First-principles data

HSE06, on the structure from r2SCAN, of the electrons alone, at long wavelengths gives Ruddlesden–Popper Nd2Ti2O5S2 a refractive index from the HSE06 hybrid functional of 2.376 and a Δn (HSE06) of 0.001.
HSE06, on the structure from r2SCAN, of the electrons alone, at long wavelengths predicts that KScSe2 [R-3m] has a refractive index from the HSE06 hybrid functional of 2.328 and a Δn (HSE06) of 0.372.
HSE06, on the structure from r2SCAN+rVV10, of the electrons alone, at long wavelengths gives Na2Be3Al2F14 [P21] a refractive index from the HSE06 hybrid functional of 1.302 and a Δn (HSE06) of 0.011.
HSE06, on the structure from r2SCAN, of the electrons alone, at long wavelengths gives Cs2SbF7 [Fm-3m] a refractive index from the HSE06 hybrid functional of 1.484 and a Δn (HSE06) of 0.000.